DFT results

- Pd2Au2Ag3 (110) surface (space group C2/m, No. 12), 7.3 Å film: hybrid DFT (HSE06) density of electronic states g(E) within roughly 0.2 eV on either side of the Fermi level 0.278 states/eV per atom
- WPtCu (100) surface (space group P4/nmm, No. 129), 4.1 Å film: BEEF-vdW density of electronic states g(E) within roughly 0.2 eV on either side of the Fermi level 0.784 states/eV per atom
- PdRuF6 (10-10) surface (space group R-3, No. 148), 4.3 Å film: DFT-PBEsol density of electronic states g(E) within roughly 0.2 eV on either side of the Fermi level 0.277 states/eV per atom, electron spin polarization in an energy window around E_F -87.30 %, highest spin magnetic moment among all atomic sites 1.447 Bohr magnetons
- Hf2TlC (10-10) surface (space group P63/mmc, No. 194), 14.3 Å film: r²SCAN+SOC density of electronic states g(E) within roughly 0.2 eV on either side of the Fermi level 0.457 states/eV per atom
- BaMg2Ga6 (100) surface (space group Immm, No. 71), 4.3 Å film: DFT-PBEsol density of electronic states g(E) within roughly 0.2 eV on either side of the Fermi level 0.344 states/eV per atom
- Y6CSe3S2 (010) surface (space group C2/m, No. 12), 5.8 Å film: DFT (LDA) density of electronic states g(E) within roughly 0.2 eV on either side of the Fermi level 0.722 states/eV per atom
- Sc4AsTe3 (100) surface (space group I4/mmm, No. 139), 8.5 Å film: DFT (r2SCAN) (remark: doubtful) density of electronic states g(E) within roughly 0.2 eV on either side of the Fermi level 0.606 states/eV per atom
- Ti4Nb3 (110) surface (space group I4/mmm, No. 139), 6.9 Å film: DFT (r2SCAN) density of electronic states g(E) within roughly 0.2 eV on either side of the Fermi level 1.700 states/eV per atom
- LaCu2P2 (10-11) surface (space group P-3m1, No. 164), 12.1 Å film: HISS density of electronic states g(E) within roughly 0.2 eV on either side of the Fermi level 0.500 states/eV per atom
- Ni2Si (space group P-62m), (10-10) surface, 11.1 Å film: r²SCAN+rVV10 density of electronic states g(E) within roughly 0.2 eV on either side of the Fermi level 0.522 states/eV per atom
- Ni5Si (space group Cmmm, No. 65): hybrid DFT (HSE06) density of electronic states g(E) within roughly 0.2 eV on either side of the Fermi level 0.275 states/eV per atom, electron spin polarization in an energy window around E_F -7.13 %, highest spin magnetic moment among all atomic sites 0.793 Bohr magnetons
- CaNiGa4 (001) surface (space group Pmma, No. 51), 6.8 Å film: hybrid DFT (HSE06) (remark: doubtful) density of electronic states g(E) within roughly 0.2 eV on either side of the Fermi level 0.436 states/eV per atom
- TiCuGeSi (100) surface (space group P4/nmm, No. 129), 9.0 Å film: DFT (LDA) density of electronic states g(E) within roughly 0.2 eV on either side of the Fermi level 0.689 states/eV per atom
- V4GaGeC2 (11-20) surface (space group P-6m2, No. 187), 7.3 Å film: DFT-PBEsol density of electronic states g(E) within roughly 0.2 eV on either side of the Fermi level 0.826 states/eV per atom
- TaPt (001) surface (space group Pmma, No. 51), 9.9 Å film: rev-vdW-DF2 density of electronic states g(E) within roughly 0.2 eV on either side of the Fermi level 0.873 states/eV per atom
- Heusler Zr2TiAl (110) surface, 7.2 Å film: r²SCAN+D3(BJ)-ATM density of electronic states g(E) within roughly 0.2 eV on either side of the Fermi level 0.763 states/eV per atom, electron spin polarization in an energy window around E_F -14.11 %, highest spin magnetic moment among all atomic sites 1.731 Bohr magnetons